Calculated properties

We ran HSE06 on Ta_Al in wurtzite AlN (charge -1, spin 3/2, about Cs symmetry, nucleus: N with 3 Al at 1.82 to 1.86 Å and 1 Ta at 2.08 Å, 2.08 Å from the atom with the most spin, mean of 2 alike) (remark: sensitive to the k-mesh) and found that its smallest-magnitude principal value of the ¹⁴N hyperfine tensor is 0.25 MHz, its ¹⁴N HFC principal value Aii (second largest in magnitude) is 2.67 MHz, its largest-magnitude principal component of the nitrogen-14 hyperfine interaction is 3.75 MHz and its core-polarization correction to the ¹⁴N Fermi-contact hyperfine coupling is -1.12 MHz.
When atomic Cl adsorbed on Si-terminated CoSi2(111) precovered with 3.4 acac per nm² (1.49 nm² cell, acac: acetylacetonate) is calculated with rev-vdW-DF2 (remark: this method missed its lab check on clean surfaces; the surface itself rearranges; the layer has a lower arrangement that the search missed), the adsorption energy, with more negative values meaning stronger binding is -4.05 eV.
When CH2CHCCH* dissociation to CHCHCCH* + H* at the (100) surface of iridium is calculated with harmonic transition-state theory on r2SCAN+rVV10//rev-vdW-DF2 (remark: the same calculation in rev-vdW-DF2 missed its lab check on barriers), the log10 of the forward rate constant in s⁻¹ at 200 °C is 11.6, the log10 of the forward rate constant in s⁻¹ at 300 °C is 11.9, the log10 of the forward rate constant in s⁻¹ at 400 °C is 12.1, the log10 of the backward rate constant in site⁻¹ s⁻¹ at 300 °C and unit coverages is 7.2 and the base-10 logarithm of the reactive sticking coefficient at 300 °C is 0.0.
When the aqueous conversion of [La(C2H3O2)2(H2O)5]⁺ (distorted capped square antiprismatic, singlet, ligand bound by 4 carboxyl O) to [La(C2H3O2)2(H2O)7]⁺ (capped square antiprismatic, singlet, ligand bound by 2 carboxyl O) (balanced by liquid water; ligand, in any protonation state: acetate) is calculated with ωB97M-V/SMD//B3LYP-D4 with no outer waters (remark: not checked against measurements), the standard-state Gibbs free energy change (25 °C) is 18.4 kJ mol⁻¹.
When P in-diffusion at the Si/Ti-terminated C54-TiSi2(131) surface (axes a < b < c, 1.4 P atoms/nm², from its most stable site on the surface to that up to 2.15 Å deep) is calculated with BEEF-vdW + harmonic transition-state theory on rescaled rev-vdW-DF2 geometries and vibrations (remark: not checked against measurements; the saddle leads to a state with a displaced host atom), the log₁₀ k (T = 200 °C, k in s⁻¹) is -31.1, the log₁₀ k (T = 300 °C, k in s⁻¹) is -23.5 and the log₁₀ k (T = 400 °C, k in s⁻¹) is -18.2.
When RhF6 adsorbed on Rh(111) precovered with 9.9 Si per nm² (1.01 nm² cell) is calculated with r2SCAN+rVV10//rev-vdW-DF2 (remark: the same calculation in rev-vdW-DF2 missed its lab check on clean surfaces; an adsorbed state may be short-lived; it may split as it lands; the slab's lower magnetic state isn't used), the adsorption energy, with more negative values meaning stronger binding is -8.41 eV.
We ran RPBE on r2SCAN geometries on Be_Al in AlNi [Pm-3m] (rich limits set by the pure elements or spontaneous vacancies, ignoring other compounds) (remark: not checked against measurements) and found that its Be impurity formation energy in the Ni-rich limit, referenced to bulk Be is -0.52 eV and its Be impurity formation energy in the Al-rich limit, referenced to bulk Be is 0.52 eV.
When 2H-MoSe2 (P63/mmc) with Te on 6.25% of the Se sites (2.0×10²¹ cm⁻³) (bulk layered crystal, periodic array of neutral dopants, at the undoped r2SCAN+rVV10 lattice, no spin-orbit coupling) is calculated with LAK on r2SCAN+rVV10 geometries (remark: not checked against measurements), the energy of the conduction valley at 0.25 of the way from K to H relative to the band edge in the undoped host is 0.172 eV, the doping-induced change in the energy of the electron valley at 0.25 along the K→H line above the conduction band edge is 0.075 eV, the E_VBM − Ev(K) in the undoped host is 0.315 eV and the change on doping in the depth of the valence valley at K below the valence band edge is -0.021 eV.